{"compound": "SrYAg2", "space_group": "P4/mmm", "method": "optB88-vdW", "energy of formation [eV per atom]": -0.35}
{"compound": "Mg2Zn2SSe3", "space_group": "P3m1", "method": "r²SCAN", "energy of formation [eV per atom]": -1.16}
{"compound": "Zr2PtPdSi2", "space_group": "Pmn21", "method": "r²SCAN", "energy of formation [eV per atom]": -1.15}
{"compound": "zinc metagermanate", "space_group": "R32", "method": "GGA-PBEsol", "energy of formation [eV per atom]": -1.59}
{"compound": "Mo2SiC", "space_group": "Imm2", "method": "GGA-PBEsol", "energy of formation [eV per atom]": -0.01}
{"compound": "W4S5Se3", "space_group": "Pm", "method": "BEEF-vdW", "remark": "doubtful: it relaxed to a cell whose proportions differ from the given one's by over 8%", "energy of formation [eV per atom]": -0.59}
{"compound": "CdHgZn2Te4", "space_group": "Cm", "method": "GGA-PBEsol", "energy of formation [eV per atom]": -0.32}
{"compound": "ScInAl2N4", "space_group": "R3m", "method": "r²SCAN", "energy of formation [eV per atom]": -1.15}
{"compound": "MgNiP", "space_group": "P4/nmm", "method": "GGA-PBEsol", "energy of formation [eV per atom]": -0.65}
{"compound": "Pt3In", "space_group": "P63/mmc", "method": "r²SCAN+SOC", "energy of formation [eV per atom]": -0.34}
{"compound": "YTaN2O", "space_group": "Pmc21", "method": "GGA-PBEsol", "energy of formation [eV per atom]": -2.04}
{"compound": "HfZrIn", "space_group": "P63/mmc", "method": "GGA-PBEsol", "energy of formation [eV per atom]": -0.23}